First-principles data

Q: What does r2SCAN meta-GGA give for Na3Er2TmO6 (#12)?
A: The b-axis electron effective mass is 0.40 m0, the m_e* along a is 0.40 m0 and the effective electron mass along c* is 0.44 m0.

Task: estimate the r2SCAN meta-GGA result for Cu2ZnF8 (#14).
Answer: electron mass 27° off the [101] direction 0.96 m0, electron mass 12° off the [10−1] direction 1.7 m0 and b-axis electron effective mass 15 m0

Task: estimate the r2SCAN meta-GGA result for Na3LiPb2O6 (C2/m).
Answer: m_e* along a 0.34 m0, b-axis electron effective mass 0.34 m0 and effective electron mass along c* 0.41 m0

Task: estimate the r2SCAN+rVV10 result for RbBa2BiO (#123).
Answer: m_e* in the ab plane 0.57 m0 and electron effective mass along the c axis 0.069 m0

Task: estimate the r2SCAN+U result for Na2Mn2O3 (#96).
Answer: m_e* in the ab plane 0.48 m0 and electron effective mass along the c axis 0.47 m0

Q: What does r2SCAN meta-GGA give for LiBiMgO4 (Imma)?
A: The b-axis electron effective mass is 0.38 m0, the electron effective mass along the c axis is 0.39 m0 and the m_e* along a is 0.45 m0.

Q: What does r2SCAN+rVV10 give for C8H30N4O24Sc2 (#2)?
A: The effective mass of electrons at an angle of 3° to the crystallographic b axis is 6.3 m0 and the electron effective mass m* along a direction tilted 7° from the reciprocal axis a* is 10 m0.

Q: What does r2SCAN meta-GGA give for UO2Br2 (#62)?
A: The b-axis electron effective mass is 11 m0.

Q: What does r2SCAN+U give for TlMnIn2O6 (#1)?
A: The electron mass 8° off the [111] direction is 0.24 m0 and the m_e* perpendicular to that axis is 0.26 m0.

Task: estimate the r2SCAN+U+rVV10 result for NaVBr4 (P-1).
Answer: electron mass 23° off the [1−10] direction 4.1 m0, electron mass 10° off the [11−1] direction 10 m0 and electron mass 17° off the [111] direction 19 m0

Task: estimate the r2SCAN meta-GGA result for Ca2RhH5 (#107).
Answer: m_e* in the ab plane 0.92 m0 and electron effective mass along the c axis 0.49 m0

Q: What does r2SCAN meta-GGA give for 9R-BaRuO3?
A: The m_e* in the ab plane is 6.3 m0 and the electron effective mass along the c axis is 6.1 m0.